DFT results

According to PBE, a neutral vacancy on the N sublattice (next to 3 Al and 1 Ga) in AlGaN2 (space group P3m1, trigonal) (36-site supercell) has an average nearest-neighbor outward relaxation at the defect site of -0.014 Å and a greatest distance moved by any host atom of 0.071 Å.

At the PBEsol level, NiAs-type platinum monobismuthide (space group P6_3/mmc, hexagonal) (remark: doubtful) shows an electronic density of states near the Fermi level (within about 0.4 eV) of 0.567 states/eV per atom.

According to r2SCAN, a Cu-for-Zn substitution (site 1 of 3) in Zn3CdO4 (space group Pm, monoclinic) (1-in-12 replacement) has a ΔE_sub of 2.5 eV.

According to r2SCAN, SnPbSe2(11-20) (space group R-3m, rhombohedral) (film thickness 4.3 Å) has an IP of 4.8 eV.

According to PBE+D3(BJ), a sheet of Bi2Te3 (space group R-3m) (1 layer) has an energy of cleavage of 0.5 J/m2.

At the PBEsol level, B substituting for Si in PbSiGe2 (space group P-4m2) (1 in 8) shows an electronic density of states near the Fermi level (within about 0.4 eV) of 0.182 states/eV per atom.

According to PBEsol, Al substituting for Si (site 1 of 2) in SnSi3O8 (space group C2) (1 in 6) has a total magnetization of the cell of 1.001 Bohr magnetons and a maximum atom-resolved spin moment of 0.134 Bohr magnetons.

According to PET-OMAD-S (machine-learned potential), neutral antisite Ti on the Hf sublattice in Ti4HfN5 (space group R-3m, rhombohedral) (40-atom simulation cell, with respect to the elemental phases) has an energy of formation of -0.2 eV.